Computed values

formula  symmetry  functional  remark  result
defect chalcopyrite HgAl$_{2}$S$_{4}$  -  PBEsol  doubtful  directionally averaged hole effective mass (harmonic mean) 0.511 m_0
tetragonal ordered Mg$_{0.5}$Cd$_{0.5}$O  P-4m2, #115  PBEsol  -  directionally averaged hole effective mass (harmonic mean) 0.598 m_0; G$_{H}$ 28.63 GPa; aggregate Young's modulus Y (VRH) 79.17 GPa; elastic constant C$_{11}$ 166.5 GPa; elastic constant C$_{12}$ 64.36 GPa; elastic constant C$_{13}$ 103.9 GPa